Calculations on Pd at the (10-11)[1-210] symmetric tilt grain boundary in hcp Ru (one solute atom per 0.66 nm²) with r²SCAN (remark: only its sign was checked against measurements) yield a change in Griffith work of interfacial separation per solute atom (Rice-Wang, negative if embrittling), solute kept at the site where cleavage finds it of -0.83 eV and a change in work of separation per unit area (solute left in its as-cleaved position) of -0.20 J m⁻².
With PW6B95-D3(BJ)//ωB97X-D3(BJ), we obtain for the entrance-channel complex of the gas-phase Ta(CH₃)₂(OH)Cl₂ + H₂O → Ta(CH₃)(OH)₂Cl₂ + CH₄ protolysis (S = 0) (remark: not checked against measurements) a H − H(separated reactants) at 298 K of -25.7 kJ mol⁻¹.
Calculations on an O atom (bonded to 3 In and 1 Zn at 2.07 to 2.22 Å) in amorphous In-Ga-Zn oxide (In:Ga:Zn = 3:1:1) (defect-free, quenched sample 5) with r²SCAN (remark: such values missed their lab check; a learned potential made the glass) yield a C_Q(¹⁷O) of 0.84 MHz and an asymmetry ηQ of the quadrupole coupling tensor of 0.11.
Calculations on H on the O site (H_{O}) in TiZrPb₂O₆ (R3m) (Wyckoff 9b, coordination shell 1 × Ti and 1 × Zr, mean distance 2.05 Å) with HSE06 (remark: a charge may not be stable; the carriers may be the host's own; the host's gap is unsure; this method missed its lab check) yield an Ec − ε(1-/0) of 0.10 eV.